## amorphous phase of In-Ga-Zn-O with 1:3:6 cation stoichiometry, O atom (of those within 4 Å) whose 1s level changes most at an O vacancy (charge +2)
r2SCAN with half a core hole results
remark: such values missed their lab check; a learned potential made the glass; some sites aren't minima in HSE06; some sites include a lasting rearrangement of the glass
centroid of the O K-edge absorption (over 528 to 548 eV, with 1 eV broadening, calibrated to ZnO's measured peak, mean over the 3 sites where it's bonded to 1 In, 1 Ga and 1 Zn): 538.72 eV
centroid of the O K-edge absorption (over 528 to 548 eV, with 1 eV broadening, calibrated to ZnO's measured peak, mean over the 4 sites where it's bonded to 1 In, 1 Ga and 2 Zn): 538.76 eV
shift of the onset of the O K-edge absorption (relative to the same atom without the defect, mean over 17 sites): -0.28 eV
shift of the onset of the O K-edge absorption (relative to the same atom without the defect, lowest of 17 sites): -1.35 eV
shift of the onset of the O K-edge absorption (relative to the same atom without the defect, highest of 17 sites): 0.54 eV
scatter (1σ) of the shift of the onset of the O K-edge absorption (over 17 sites): 0.51 eV

## Ga2O3 in the amorphous phase, O atom (of those within 4 Å) whose 1s level changes most at an O vacancy (charge 0)
LAK with a full core hole on r2SCAN geometries results
remark: such values missed their lab check; a learned potential made the glass; some sites include a lasting rearrangement of the glass
centroid of the O K-edge absorption (over 528 to 548 eV, with 1 eV broadening, calibrated to ZnO's measured peak, mean over 17 sites): 538.75 eV
centroid of the O K-edge absorption (over 528 to 548 eV, with 1 eV broadening, calibrated to ZnO's measured peak, lowest of 17 sites): 538.25 eV
centroid of the O K-edge absorption (over 528 to 548 eV, with 1 eV broadening, calibrated to ZnO's measured peak, highest of 17 sites): 539.22 eV
scatter (1σ) of the centroid of the O K-edge absorption (over 17 sites): 0.31 eV
centroid of the O K-edge absorption (over 528 to 548 eV, with 1 eV broadening, calibrated to ZnO's measured peak, mean over the 12 sites where it's bonded to 3 Ga): 538.77 eV
centroid of the O K-edge absorption (over 528 to 548 eV, with 1 eV broadening, calibrated to ZnO's measured peak, mean over the 3 sites where it's bonded to 4 Ga): 538.85 eV

## amorphous phase of In-Ga-Zn-O with 3:1:2 cation stoichiometry, O atom (of those within 4 Å) whose 1s level changes most at an O vacancy (charge +2)
r2SCAN with half a core hole results
remark: such values missed their lab check; a learned potential made the glass; some sites include a lasting rearrangement of the glass
centroid of the O K-edge absorption (over 528 to 548 eV, with 1 eV broadening, calibrated to ZnO's measured peak, highest of 16 sites): 539.29 eV
scatter (1σ) of the centroid of the O K-edge absorption (over 16 sites): 0.34 eV
shift of the onset of the O K-edge absorption (relative to the same atom without the defect, mean over 16 sites): -0.05 eV
shift of the onset of the O K-edge absorption (relative to the same atom without the defect, lowest of 16 sites): -0.68 eV
shift of the onset of the O K-edge absorption (relative to the same atom without the defect, highest of 16 sites): 0.65 eV
scatter (1σ) of the shift of the onset of the O K-edge absorption (over 16 sites): 0.45 eV

## amorphous phase of In-Ga-Zn-O with 2:1:1 cation stoichiometry, hydroxyl's O at interstitial H (charge +1)
r2SCAN with a full core hole results
remark: such values missed their lab check; a learned potential made the glass; some sites aren't minima in HSE06; some sites include a lasting rearrangement of the glass
centroid of the O K-edge absorption (over 528 to 548 eV, with 1 eV broadening, calibrated to ZnO's measured peak, highest of 16 sites): 540.12 eV
scatter (1σ) of the centroid of the O K-edge absorption (over 16 sites): 0.32 eV
shift of the onset of the O K-edge absorption (relative to the same atom without the defect, mean over 16 sites): 1.90 eV
shift of the onset of the O K-edge absorption (relative to the same atom without the defect, lowest of 16 sites): 1.46 eV
shift of the onset of the O K-edge absorption (relative to the same atom without the defect, highest of 16 sites): 2.37 eV
scatter (1σ) of the shift of the onset of the O K-edge absorption (over 16 sites): 0.27 eV

## amorphous phase of In-Ga-Zn-O with 4:1:1 cation stoichiometry, O atom (of those within 4 Å) whose 1s level changes most at an O vacancy (charge 0)
r2SCAN with a full core hole results
remark: such values missed their lab check; a learned potential made the glass; some sites may ionize in a larger cell; some sites aren't minima in HSE06; some sites include a lasting rearrangement of the glass
centroid of the O K-edge absorption (over 528 to 548 eV, with 1 eV broadening, calibrated to ZnO's measured peak, highest of 12 sites): 538.81 eV
scatter (1σ) of the centroid of the O K-edge absorption (over 12 sites): 0.22 eV
shift of the onset of the O K-edge absorption (relative to the same atom without the defect, mean over 12 sites): -0.24 eV
shift of the onset of the O K-edge absorption (relative to the same atom without the defect, lowest of 12 sites): -0.73 eV
shift of the onset of the O K-edge absorption (relative to the same atom without the defect, highest of 12 sites): 0.18 eV
scatter (1σ) of the shift of the onset of the O K-edge absorption (over 12 sites): 0.25 eV

## amorphous phase of In-Ga-Zn-O with 1:1:2 cation stoichiometry, O atom (of those within 4 Å) whose 1s level changes most at an O vacancy (charge 0)
r2SCAN with half a core hole results
remark: such values missed their lab check; a learned potential made the glass; some sites may ionize in a larger cell; some sites aren't minima in HSE06; some sites include a lasting rearrangement of the glass
centroid of the O K-edge absorption (over 528 to 548 eV, with 1 eV broadening, calibrated to ZnO's measured peak, highest of 16 sites): 539.11 eV
scatter (1σ) of the centroid of the O K-edge absorption (over 16 sites): 0.28 eV
shift of the onset of the O K-edge absorption (relative to the same atom without the defect, mean over 16 sites): -0.14 eV
shift of the onset of the O K-edge absorption (relative to the same atom without the defect, lowest of 16 sites): -0.91 eV
shift of the onset of the O K-edge absorption (relative to the same atom without the defect, highest of 16 sites): 0.67 eV
scatter (1σ) of the shift of the onset of the O K-edge absorption (over 16 sites): 0.47 eV

## amorphous phase of In-Ga-Zn-O with 1:2:1 cation stoichiometry, O atom (of those within 4 Å) whose 1s level changes most at an O vacancy (charge 0)
r2SCAN with half a core hole results
remark: such values missed their lab check; a learned potential made the glass; some sites include a lasting rearrangement of the glass
centroid of the O K-edge absorption (over 528 to 548 eV, with 1 eV broadening, calibrated to ZnO's measured peak, mean over 16 sites): 538.89 eV
centroid of the O K-edge absorption (over 528 to 548 eV, with 1 eV broadening, calibrated to ZnO's measured peak, lowest of 16 sites): 538.29 eV
centroid of the O K-edge absorption (over 528 to 548 eV, with 1 eV broadening, calibrated to ZnO's measured peak, highest of 16 sites): 539.32 eV
scatter (1σ) of the centroid of the O K-edge absorption (over 16 sites): 0.31 eV
centroid of the O K-edge absorption (over 528 to 548 eV, with 1 eV broadening, calibrated to ZnO's measured peak, mean over the 4 sites where it's bonded to 2 Ga and 1 Zn): 539.17 eV
centroid of the O K-edge absorption (over 528 to 548 eV, with 1 eV broadening, calibrated to ZnO's measured peak, mean over the 4 sites where it's bonded to 1 In, 1 Ga and 1 Zn): 538.87 eV

## amorphous phase of In-Ga-Zn-O with 1:3:2 cation stoichiometry, hydroxyl's O at interstitial H (charge +1)
r2SCAN with a full core hole results
remark: such values missed their lab check; a learned potential made the glass
centroid of the O K-edge absorption (over 528 to 548 eV, with 1 eV broadening, calibrated to ZnO's measured peak, highest of 16 sites): 539.90 eV
scatter (1σ) of the centroid of the O K-edge absorption (over 16 sites): 0.27 eV
shift of the onset of the O K-edge absorption (relative to the same atom without the defect, mean over 16 sites): 1.84 eV
shift of the onset of the O K-edge absorption (relative to the same atom without the defect, lowest of 16 sites): 1.23 eV
shift of the onset of the O K-edge absorption (relative to the same atom without the defect, highest of 16 sites): 2.25 eV
scatter (1σ) of the shift of the onset of the O K-edge absorption (over 16 sites): 0.31 eV